Simulation summary

When interstitial Rh (Rhᵢ) in GaN (gallium nitride) (charge 0, spin 1/2, about C1 symmetry, nucleus: N with 3 Ga at 1.85 to 2.10 Å and 1 Rh at 1.92 Å, 1.92 Å from the atom with the most spin) is calculated with PBEsol on HSE06 geometries, the isotropic part of the nitrogen-14 hyperfine tensor is 7.96 MHz, the dipolar hyperfine coupling T of ¹⁴N (A∥ = A_iso + 2T) is 12.5 MHz and the Voronoi spin population of the atom is 0.258 electrons.
When a C–Mg defect pair (CN–MgB) in cubic boron nitride (charge -1, spin 1/2, about C3v symmetry, nucleus: N with 4 B at 1.55 to 1.58 Å, 2.6 Å from the atom with the most spin, mean of 6 alike) is calculated with r2SCAN on HSE06 geometries (remark: in a test radical the isotropic part was over 25% off the all-electron value), the isotropic part of the nitrogen-14 hyperfine tensor is 1.06 MHz and the dipolar hyperfine coupling T of ¹⁴N (A∥ = A_iso + 2T) is 0.42 MHz.
When a La–N defect pair (LaHf–NO) in monoclinic hafnia [P2₁/c] (charge -1, spin 1/2, on the O site with 4 Hf at a mean 2.20 Å, about C1 symmetry, nucleus: N with 3 Hf at 2.17 to 2.24 Å and 1 La at 2.42 Å, part of the defect and with the most spin) is calculated with PBEsol on HSE06 geometries (remark: this charge is never the stable one), the isotropic part of the nitrogen-14 hyperfine tensor is 15.5 MHz, the dipolar hyperfine coupling T of ¹⁴N (A∥ = A_iso + 2T) is 31.6 MHz, the ¹⁴N quadrupole coupling constant e²qQ/h is 4.94 MHz and the Voronoi spin population of the atom is 0.700 electrons.
We ran DD-PBE0 on HSE06 geometries on a Ca–O defect pair (CaAl–ON) in AlN (aluminum nitride) (charge +1, spin 1/2, about C1 symmetry, nucleus: N with 4 Al at 1.85 to 1.91 Å, 2.81 Å from the atom with the most spin) and found that its isotropic part of the nitrogen-14 hyperfine tensor is 3.29 MHz, its dipolar hyperfine coupling T of ¹⁴N (A∥ = A_iso + 2T) is 3.20 MHz, its ¹⁴N quadrupole coupling constant e²qQ/h is -0.13 MHz and its Voronoi spin population of the atom is 0.055 electrons.